mBJ predicts that Rb2PtAs2 in Cmcm has a calculated mBJ band gap of 0.70 eV.
mBJ gives OsRhSb5Se in P1 a calculated mBJ band gap of 0.06 eV.
mBJ gives Cs2AgAu in Fm-3m a calculated mBJ band gap of 0.00 eV.
mBJ gives PbCd2O4 in Pbam a calculated mBJ band gap of 1.50 eV. Measurements on PbCd2O4 (amorphous) find an optical gap of 1.8 eV.
mBJ predicts that La3Au3Bi4 in I-43d has a calculated mBJ band gap of 0.53 eV.
mBJ predicts that K2NiP2 in Cmcm has a calculated mBJ band gap of 0.85 eV.